formula; case; functional; remark; result
OH-terminated α-cristobalite SiO₂(101) with 4.9 single Si-OH groups per nm²; band of the torsion of OH bonded to Si (one mode per cell) at the reacting site after the step O-HfCl3* + NH3 → O-HfCl2(NH2)* + HCl (earlier: HfCl4 binds at O-H and loses Cl as HCl), 1.6 nm² cell; PBEsol; "not checked against measurements; another conformer than in r2SCAN+rVV10; the product may have lower forms"; infrared intensity (per cell, field normal to the surface) 2.0 km/mol
V_Ga near the interface of Si₃N₄ on the polar faces of Al₀.₂₅Ga₀.₇₅N; 0.7 Å into the Al0.25Ga0.75N from interface 1, the metal face, (0001), of Al0.25Ga0.75N against Si3N4, at a site bonded to 4 N; HSE06; "one site in one model; a metastable level; includes a wider rearrangement of the stack; not converged with the cell's size; this method missed its lab check; includes rebonding"; "vertical level above valence band of Al0.25Ga0.75N (charge +3 to +2) 2.33 eV; relaxation energy after the vertical transition (charge +3 to +2) 1.23 eV; mass-weighted displacement ΔQ between the charge states (+3/+2) 8.4 amu^½ Å"
Si(100)-2×1 fully terminated by H–Si–Si–H dimers; "reaction Si-H* + Cu(hfac)(vtms) → Si-Cu(vtms)* + Hhfac (ligand exchange on a hydrogen-ended surface; vtms = vinyltrimethylsilane), 1.18 nm² cell"; r2SCAN+rVV10; crowded by its periodic images; "H-O distance at the transition state (a bond that the reaction forms) 1.27 Å; Cu-Si distance at the transition state (a bond that the reaction forms) 2.29 Å; Si-H distance at the transition state (a bond that the reaction breaks) 1.97 Å; Cu-O distance at the transition state (a bond that the reaction breaks, shorter of two) 1.96 Å; Cu-O distance at the transition state (a bond that the reaction breaks, longer of two) 2.89 Å; lower bound on the transition state's imaginary frequency 1115 cm-1"
amorphous In-Ga-Zn-O (In:Ga:Zn = 2:1:2); Ga atom (bonded to 5 O at 1.84 to 2.10 Å), defect-free, quenched sample 6; r²SCAN; "such values missed their lab check; a learned potential made the glass"; "quadrupole coupling C_Q of ⁷¹Ga -21.7 MHz; field-gradient asymmetry η 0.74"
missing O atom with S added, near the boundary of amorphous HfO₂ on amorphous SiO₂; 1.2 Å into the amorphous HfO2 from interface 1; HISS; "one site in one model; the passivant doesn't stay bonded at the defect; the defect moves or rebonds away from this site; includes a wider rearrangement of the stack; an unsure charge correction; the same calculation in HSE06 missed its lab check"; transition level above valence band of amorphous HfO2 (+6/+4) 2.26 eV
gaseous RhCp(NCMe); name: (acetonitrile)(cyclopentadienyl)rhodium; PBE0-D3(BJ)//ωB97X-D3(BJ); "not checked against measurements; the ion may have a lower form"; adiabatic electron affinity 1.10 eV
β-Ga₂O₃; beryllium–hafnium complex (Be_Ga–Hf_Ga), charge +1, spin 1/2, on the Ga site with 4 O at a mean 1.84 Å and the Ga site with 6 O at a mean 2.00 Å, about C1 symmetry, nucleus: Ga with 4 O at 1.83 to 1.88 Å, 3.35 Å from the atom with the most spin; r2SCAN on HSE06 geometries; -; "quadrupole coupling eQVzz/h of ⁶⁹Ga 21.2 MHz; net spin on the atom (in its Voronoi cell) 0.000 electrons"
reaction of SiH₂I₂ with CH₃CH₂OH to form SiH₂IOCH₂CH₃ and HI in the gas phase; -; transition-state theory with Eckart tunneling on PW6B95-D3(BJ)//ωB97X-D3(BJ); the same calculation in ωB97M-V missed its lab check on rates; "log10 of the rate constant in cm³ molecule⁻¹ s⁻¹ (100 °C, high-pressure limit) -18.4; log10 of the rate constant in cm³ molecule⁻¹ s⁻¹ (200 °C, high-pressure limit) -17.7; log10 of the rate constant in cm³ molecule⁻¹ s⁻¹ (300 °C, high-pressure limit) -17.2; log10 of the rate constant in cm³ molecule⁻¹ s⁻¹ (400 °C, high-pressure limit) -16.8"
SiO2 on Si0.5Ge0.5(001) strained to Si; Si dangling bond (backed by two Si and one Ge, a centre of the Pb family) with added F near the interface, 0.9 Å into the Si0.5Ge0.5 from interface 1; r²SCAN; "one site in one model; shallow levels aren't counted; a lower structure may be missing"; stable charge across the gap of Si0.5Ge0.5 0.00 e
bond-breaking step N₂O* → NO* + nitrogen adatom on ruthenium (0001) with a preadsorbed C₂H₅ density of 4.9 nm⁻²; 1.02 nm² cell; harmonic transition-state theory on optB88-vdW//rev-vdW-DF2; "the same calculation in rev-vdW-DF2 missed its lab check on clean surfaces' barriers; the layer has a lower arrangement that the search missed; the layer rearranges into a higher form than its reference, and a lower one may exist; the search may have missed a lower arrangement of the layer"; "log10 of the forward rate constant in s⁻¹ (200 °C) 12.3; log10 of the forward rate constant in s⁻¹ (300 °C) 12.4; log10 of the forward rate constant in s⁻¹ (400 °C) 12.5; log10 of the backward rate constant in s⁻¹ (300 °C, per site at unit coverages) -7.0"
bare Co(0001); ordered monolayer of the alcohol C12H26O (R-OH → RO* + ½ H2, R = dodecyl), 3.81 molecules per nm², 1 per cell; rev-vdW-DF2; "this kind of calculation missed its lab check; such tilts were far too large"; tilt of the tails from the surface normal 46 degrees
clean (1̄11) surface of monoclinic ZrO₂; one impact of a neutral 25 eV Ar atom, incident along the normal, on a line that passes 0.79 Å from O 1.2 Å below the top and 1.61 Å from Zr 1.2 Å below the top, slab at 0 K, depths below the host's highest atom, negative above it; r2SCAN molecular dynamics; one trajectory, not a mean; "kinetic energy of the projectile (at 34.8 fs) 4.24 eV; kinetic energy of the projectile (at 51.6 fs) 1.87 eV; kinetic energy of the projectile (at 115.3 fs) 1.93 eV; kinetic energy of the projectile (at 152.6 fs) 2.50 eV; kinetic energy of the projectile (at 188.5 fs) 2.50 eV; kinetic energy of the projectile (at 225.1 fs) 2.46 eV"
amorphous In-Ga-Zn oxide (In:Ga:Zn = 1:3:6); "Zn atom (neighbours O at 1.94, 1.97, 1.98, 2.16 and 2.37 Å; nearest metal Zn at 2.91 Å; 4.36 Å from the defect) at an O vacancy holding one H (charge 0; as H on metal; the missing O was bonded to 1 In, 1 Ga and 2 Zn; nearest metals Ga at 1.9 Å, Zn at 2.0 Å, Zn at 2.3 Å, In at 2.8 Å and Ga at 3.6 Å)"; LAK on r2SCAN geometries; "not checked against measurements; a learned potential made the glass; it may ionize in a larger cell; the isotropic part lacks core polarization; this form is never the stable one in HSE06"; "isotropic ⁶⁷Zn hyperfine coupling 22.3 MHz; principal ⁶⁷Zn hyperfine value (smallest in size) 21.0 MHz; principal ⁶⁷Zn hyperfine value (middle in size) 21.3 MHz; principal ⁶⁷Zn hyperfine value (largest in size) 24.5 MHz"
H₂* + Cl* → HCl* + H* on Al/Sc-terminated Al₃Sc(111) with a Cl precoverage of 8.6 per nm²; 1.16 nm² cell; harmonic transition-state theory on optB88-vdW//rev-vdW-DF2; the same calculation in rev-vdW-DF2 missed its lab check on clean surfaces' barriers; "log10 of the forward rate constant in s⁻¹ (200 °C, per site at unit coverages) -4.5; log10 of the forward rate constant in s⁻¹ (300 °C, per site at unit coverages) -2.0; log10 of the forward rate constant in s⁻¹ (400 °C, per site at unit coverages) -0.3; log10 of the backward rate constant in s⁻¹ (300 °C, per site at unit coverages) 7.5"
one NH3 molecule on free-standing monolayer h-BN with a 13-atom hole (the three rings about one B) whose 9 rim atoms each carry one H; -; r2SCAN+rVV10; r2SCAN+rVV10 missed its lab check on the few such cases measured; "adsorption energy (in its physisorption well, negative if bound) -0.320 eV; barrier to pass through the sheet from its physisorption well 0.037 eV"
the aqueous cleavage of the Ge-Ge bond of GeH2(GeH3)-GeH3 (a cluster model of germanium) by water; 6 further explicit waters, in pure water, direct path with no adduct; ωB97M-V/SMD//B3LYP-D4; "this method missed its lab check; no saddle was found, so a constrained structure stands in for it"; Gibbs energy of the first transition state relative to the separated reactants (Ge-O forms and Ge-Ge breaks, 25 °C) 160.3 kJ/mol